## KBiTi2O6 (I4mm)
DFT (r2SCAN) results
volume: 13 Å³ per atom

## CrZn7 (Fm-3m)
DFT (r2SCAN) results
magnetic moment: 0.0 μB per atom